First-principles data

Task: estimate the DD-PBE0 on HSE06 geometries result for N on O's site next to N on O's site in rutile SnO2 in P42/mnm (charge 0, spin 1, about C2h symmetry, nucleus: Sn with 6 O at 2.06 to 2.07 Å, 3.79 Å from the atom with the most spin, mean of 4 alike) (remark: the isotropic part lacks core polarization).
Answer: isotropic ¹¹⁹Sn hyperfine coupling a 6.46 MHz and axial ¹¹⁹Sn hyperfine coupling b (A∥ = a + 2b) -0.58 MHz